Simulation summary

Task: estimate the HSE06 + spin-orbit coupling result for the interface of InP with AlSb₀.₅As₀.₅ (substrate: InP(001)).
Answer: conduction band discontinuity ΔE_c (positive if higher in AlSb0.5As0.5) 0.622 eV, valence band discontinuity ΔE_v (positive if higher in InP) -0.440 eV, computed bandgap of InP 1.38 eV and computed bandgap of AlSb0.5As0.5 1.57 eV

Q: What does r2SCAN+rVV10 with HSE06 band edges give for Al(111)/LaCuO₂(01-12) (remark: this method failed a lab check: a barrier's change between two metals on one substrate)?
A: The n-type Schottky barrier height is 1.10 eV and the p-type Schottky barrier height is 2.72 eV.